Compound	Symmetry	Case	Method	Remark	Result	lab value
molybdenum (Mo)	Im-3m	-	PBEsol	-	DOS near EF (about ±0.4 eV) 0.596 states/eV per atom	-
AuCd	P-6m2	(11-20) surface, 7.6 Å film	PBEsol	-	surface energy γ 0.9 J/m^2	-
Zn6S5Se	Cm	P substituting for S (site 1 of 5), 1 in 10	LDA	doubtful: it includes the strain energy of another functional's geometry	substitutional energy 2.5 eV	-
KNdTe2	R-3m	(11-20) surface, 4.6 Å film	PET-OMat-S (machine-learned potential)	-	surface energy γ 0.3 J/m^2	-
Zr2BC	R-3m	(10-10) surface, 3.9 Å film	PBE	-	calculated Eg 0.0 eV	-
fcc copper	-	-	PBEsol	-	B0 165 GPa	bulk modulus = 140 GPa (293 K, soft)
W2Se3Te	C2/m	two-dimensional (2D) nanosheet, 2 layers	HSE06@PBE	-	calculated Eg^dir 1.816 eV	-
FeCdBr4	-	two-dimensional (2D) nanosheet	PBE	-	a-axis length 3.881 angstrom; unit cell dimension b 6.886 angstrom; average nearest-neighbor distance 2.677 angstrom; out-of-plane distance between the outermost atoms 3.080 angstrom; average distance d_avg from Fe to the 6 nearest atoms 2.658 angstrom	-
B1 rubidium fluoride	-	(001) surface, 17.2 Å film	PBE	-	electron affinity 0.8 eV	-
InGaAs2	P3m1	(11-20) surface, 8.3 Å film	r2SCAN	-	electron affinity 3.8 eV	-
SnGe2Si5	Amm2	-	HSE06	-	calculated Eg 0.7 eV	-
α-elemental boron	R-3m	(0001) surface, 8.3 Å film	PBE	-	workfunction 4.9 eV	B (phase not stated): work function = 4.45 eV (relatively uncertain, thermionic emission)